DFT results

formula & space group & theory & ΔE to next VB (same spin) [eV] \\
\hline
K2ScCrS4 & P2/m & r2SCAN & 0.00 \\
CsAcVS4 & P21/m & r²SCAN+rVV10 & 0.03 \\
Rb3NaNp3S8 & R-3m & r²SCAN+rVV10 & 0.03 \\
Sr2ZrVO6 & P-1 & r²SCAN+U & 0.00 \\